DFT results

| Formula | System | Theory | Remark | XPS chemical shift of Hf 4f7/2 from the substrate component [eV] |
|---|---|---|---|---|
| non-crystalline HfO2 carrying 6.7 fluorine atoms per nm² of surface | surface Hf atom (bonded to 3 F and 3 O, and to Cl of the adsorbate; 2.6 Å below the adsorbate-free surface's top heavy atom) beside intact adsorbed TiCl4, surface concentration Γ = 0.84 nm⁻² | PBEsol ΔSCF on r2SCAN+rVV10 geometries | its lab check passed, but had no case like this; one small patch, and a learned potential made the glass; the surface is metastable, as it has a lower form; a bond of the surface opens; less sure for a transition metal in a compound | 0.32 |